Simulation summary

MACE-MPA-0 (machine-learned potential) run on orthorhombic W3Ti2Al4 (No. 21) finished: lowest ω_opt(Γ) (< 0 if imaginary) = -61.66 1/cm
LDA run on K2TaNbO6 (P4/mmm) finished: ⟨ε∞⟩ = 5.965
PBE run on MgCu2SiO4 (P-3m1), at 6 GPa finished: calculated band-gap energy = 0.00 eV
PBE run on rhombohedral Ga2InAl2N5 (No. 160), +2% equibiaxial strain in (0001) finished: atomic volume = 10.3 Å³ per atom